First-principles data

At the revPBE level, trigonal Mo7RuN8 [P-3m1] ((0001) plane strained biaxially by -1.5%) shows an electronic DOS in a window of about ±0.4 eV centered on the Fermi energy of 0.464 states/eV per atom.

At the DFT (PBEsol) level, orthorhombic ordered Ta5Ge2.5Si0.5 [Fmm2] shows an electronic DOS in a window of about ±0.4 eV centered on the Fermi energy of 0.375 states/eV per atom.

According to r2SCAN meta-GGA, hexagonal V2WMoS8 [P-6m2] has an electronic DOS in a window of about ±0.4 eV centered on the Fermi energy of 0.120 states/eV per atom, a spin polarisation of the electronic states near the Fermi level of -27.33 % and a largest on-site spin moment of 0.987 μ_B.

According to PW91, Sr2Ag5Zn5 [P6mm] (+1.5% biaxial strain in the (0001) plane) (remark: doubtful) has an electronic DOS in a window of about ±0.4 eV centered on the Fermi energy of 0.461 states/eV per atom.

According to DFT (PBEsol), monoclinic TiHfCN [Cm] (-0.75% uniaxial deformation along [010]) has an electronic DOS in a window of about ±0.4 eV centered on the Fermi energy of 0.280 states/eV per atom, a strain energy per atom of 0.943 meV per atom and a stress along the uniaxial loading direction (positive for tension) of -3.598 GPa.

According to DFT (PBE), orthorhombic Ir3Co [Cmmm] ((001) plane strained biaxially by +0.75%) has an electronic DOS in a window of about ±0.4 eV centered on the Fermi energy of 1.177 states/eV per atom and a largest on-site spin moment of 1.463 μ_B.

According to DFT (PBE), monoclinic HfTa2Mo3C6 [Pm] (+3.6% shear deformation between [001] and [010]) has an electronic DOS in a window of about ±0.4 eV centered on the Fermi energy of 0.390 states/eV per atom.

At the DFT (PBEsol) level, orthorhombic TaSi5Ge6 [Pmm2] (remark: doubtful) shows an electronic DOS in a window of about ±0.4 eV centered on the Fermi energy of 0.300 states/eV per atom.

At the DFT (PBEsol) level, WMo2VS8 [Pmm2] (+4.5% biaxial strain in the (001) plane) shows an electronic DOS in a window of about ±0.4 eV centered on the Fermi energy of 0.252 states/eV per atom.

At the DFT (PBEsol) level, trigonal Mo3Si5C8 [P3m1] ((0001) plane strained biaxially by +1.5%) shows an electronic DOS in a window of about ±0.4 eV centered on the Fermi energy of 0.423 states/eV per atom.

At the r2SCAN meta-GGA level, tetragonal ThPd4Al8 [I4/mmm] (in the unit cell of ThCu4Al8) shows an electronic DOS in a window of about ±0.4 eV centered on the Fermi energy of 0.303 states/eV per atom, a G_VRH of 90.10 GPa, a VRH Young's modulus of 231.1 GPa, a C11 of 313.5 GPa, a C12 of 96.62 GPa and a C13 of 102.3 GPa.

At the optB88-vdW level, tetragonal Ta3Nb4N7 [I4/mmm] ((001) in-plane biaxial strain of -3%, no out-of-plane cell relaxation) shows an electronic DOS in a window of about ±0.4 eV centered on the Fermi energy of 0.430 states/eV per atom.

According to DFT (PBE), rhombohedral CoNiSi4 [R-3m] ((10-10) in-plane biaxial strain of +3%, no out-of-plane cell relaxation) has an electronic DOS in a window of about ±0.4 eV centered on the Fermi energy of 0.259 states/eV per atom, a strain energy per atom of 24.46 meV per atom and a mean in-plane stress (negative in compression) of 9.224 GPa.

At the DFT (PBE) level, orthorhombic CoGe [Pnma] (remark: doubtful) shows an electronic DOS in a window of about ±0.4 eV centered on the Fermi energy of 0.697 states/eV per atom.

According to PBE+D3(BJ), SnSTe [P3m1] (+2% uniaxial strain along [0001]) has an electronic DOS in a window of about ±0.4 eV centered on the Fermi energy of 0.394 states/eV per atom, a strain energy per atom of 0.685 meV per atom and a stress along the uniaxial loading direction (positive for tension) of 0.445 GPa.

According to PBE+D3(BJ), monoclinic ReMoSe4 [P21/m] has an electronic DOS in a window of about ±0.4 eV centered on the Fermi energy of 0.337 states/eV per atom.